r2SCAN run on tantalum phosphide (I4₁md, no. 109), freestanding 1.7-nm-diameter nanowire oriented along the [100] direction, 48 atoms per repeat, as Ta24P24, 300 K, current along the wire (remark: not checked against measurements; magnetic here, unlike the bulk, perhaps spuriously) finished: G_ball = 5.97 G₀, Sharvin conductance per unit area = 0.203 ×10¹⁵ S/m², ratio of ballistic conductance per cross-sectional area to that of the bulk = 3.98, conductivity relative to bulk at the same constant relaxation time = 1.57, G↑/(G↑ + G↓) in the ballistic limit (↑ = majority spin) = 54 %
RPBE on rescaled r²SCAN geometries run on molybdenum phosphide (P-6m2, no. 187), freestanding 1.66-nm-diameter nanowire oriented along the [10-10] direction, 84 atoms per repeat, as Mo42P42, 300 K, current along the wire (remark: not checked against measurements; functionals differ widely on its moments) finished: ballistic quantum conductance at ΔEF = -0.2 eV = 6.51 G₀, ballistic quantum conductance at ΔEF = -0.1 eV = 5.80 G₀, ballistic quantum conductance at ΔEF = +0.1 eV = 4.03 G₀, ballistic quantum conductance at ΔEF = +0.2 eV = 3.26 G₀
PBEsol on rescaled r²SCAN geometries run on diplatinum silicide (I4/mmm, no. 139), freestanding 0.77-nm-diameter nanowire oriented along the [100] direction, 12 atoms per repeat, as Pt8Si4, 300 K, current along the wire (remark: not checked against measurements; very sensitive to the Fermi level) finished: ballistic quantum conductance at ΔEF = -0.2 eV = 3.03 G₀, ballistic quantum conductance at ΔEF = -0.1 eV = 1.62 G₀, ballistic quantum conductance at ΔEF = +0.1 eV = 1.16 G₀, ballistic quantum conductance at ΔEF = +0.2 eV = 1.01 G₀
RPBE on rescaled r²SCAN geometries run on titanium aluminide (P4/mmm, no. 123), freestanding 1.01-nm-diameter nanowire oriented along the [100] direction, indices of the four-atom cell, 20 atoms per repeat, as Al10Ti10, 300 K, current along the wire (remark: not checked against measurements) finished: ballistic quantum conductance at ΔEF = -0.2 eV = 3.14 G₀, ballistic quantum conductance at ΔEF = -0.1 eV = 3.35 G₀, ballistic quantum conductance at ΔEF = +0.1 eV = 2.90 G₀, ballistic quantum conductance at ΔEF = +0.2 eV = 3.29 G₀